Computed values

Task: estimate the RPBE result for the (0001) surface of ReRu3 [P63/mmc] (8.7 Å thick) (remark: doubtful: it includes the strain energy of another functional's geometry).
Answer: surface energy 2.70 J/m²

Q: What does DFT-PBE give for the (11-20) surface of Rb2PtC2 [P-3m1] (11.0 Å film)?
A: The VBM depth below vacuum is 2.03 eV.

Task: estimate the PBE+D3(BJ) result for lead at the gallium position (Pb_Ga) (site 1 of 2) in ε-GaTe (1 out of 16).
Answer: a-axis length 4.110 Å, c 16.62 Å, ⟨d⟩ from the doped site to its 4 NNs 2.900 Å and ΔV_atom/V_atom 2.008 %

Task: estimate the RPBE result for the (010) surface of GeSn2N4 [P21/m] (8.3 Å thick).
Answer: EA 5.22 eV

Task: estimate the PET-MAD-S 1.6 (machine-learned potential) result for ordered In0.8Ga0.2Sb [Imm2].
Answer: B_0 44 GPa

Q: What does DFT-PBEsol give for HfSnS4 [Imma]?
A: The density is 5.160 g/cm³, the average nearest-neighbor distance ⟨d_NN⟩ is 2.543 Å, the a-axis length is 7.212 Å, the b is 7.293 Å, the c is 10.41 Å and the mean interatomic distance between hafnium and its 6 nearest neighbouring atoms is 2.548 Å.

Task: estimate the DFT-r2SCAN result for Ga substituting for Zn (site 2 of 5) in Zn5STe4 [R3m] (1 in 20).
Answer: a-axis length 4.254 Å, c 51.52 Å, ⟨d⟩ from the doped site to its 4 NNs 2.668 Å and ΔV_atom/V_atom 0.774 %

Task: estimate the DFT-PBE result for the (010) surface of ordered Sn0.5Ge0.5O2 [Cmmm] (13.3 Å thick).
Answer: EA 6.60 eV

Q: What does DFT (LDA) give for As2SSeCl2 [P21/m]?
A: The electron band mass is 0.41 m_e.

Task: estimate the DFT (LDA) result for the (001) surface of Co2C [Pnnm] (5.7 Å film).
Answer: average nearest-neighbor distance ⟨d_NN⟩ 1.821 Å, height difference between the highest and lowest nuclei in the film 4.234 Å and minimum nearest-neighbour distance 1.797 Å

Q: What does DFT-PBE give for lead at the bismuth position (Pb_Bi) (site 3 of 3) in trigonal PtBi2 [P31m] (5.56% Pb doping)?
A: The a-axis length is 6.698 Å, the c is 6.274 Å, the ⟨d⟩ from the doped site to its 3 NNs is 2.924 Å and the ΔV_atom/V_atom is -0.084 %.

Task: estimate the DFT-HSE06 result for ordered In0.75Al0.25N [Pm].
Answer: theoretical band gap E_g 1.45 eV

Q: What does PET-OMat-S (machine-learned potential) give for La2Zn6Pb3Si [P-6m2]?
A: The cell volume per atom is 23.3 A^3/atom.

Q: What does SevenNet-0 (machine-learned potential) give for the neutral molybdenum vacancy (V_Mo) (site 1 of 3) in ordered W0.25Mo0.75Se0.5Te1.5 [P3m1] (36-atom cell, chemical potentials of the pure elements) (remark: doubtful: it includes the strain energy of another functional's geometry)?
A: The formation energy is 2.26 eV.

Q: What does DFT-PBE give for the (100) surface of HfNb3N4 [Imm2] (7.5 Å film)?
A: The vacuum work function is 3.95 eV.

Task: estimate the DFT-r2SCAN result for a neutral Al vacancy in ScAlN2 [R3m] (28-atom cell).
Answer: net μ_spin per cell 3 μ_B and largest atomic spin magnetic moment 0.546 μ_B